formula  space group  system  functional  remark  axial ¹⁹³Ir hyperfine coupling b (A∥ = a + 2b) [MHz]
alpha-quartz SiO2  P3221  Ir on Si's site, charge +2, spin 1/2, about C2 symmetry, nucleus: Ir with 4 O at 1.77 to 1.80 Å, part of the defect and with the most spin  PBEsol on HSE06 geometries  transition-metal guests' couplings missed their lab check; the orbital term is left out, and may be large; the isotropic part lacks core polarization  -16.0